When Rb₂P₂MnS₆ (010) [P2₁/c, #14] (film thickness 18.3 Å) is calculated with GAM, the magnetic moment per atom is 0.45 μB/atom.